Simulation summary

At the Tersoff (force field) level, Ge7Si (space group P-43m) ((111) plane strained biaxially by +1.6%) (remark: without LO-TO splitting) shows an ω_max(Γ) of 405 cm-1.
At the r2SCAN level, IrAl2 (space group Fm-3m) (remark: without LO-TO splitting) shows an ω_max(Γ) of 324 cm-1.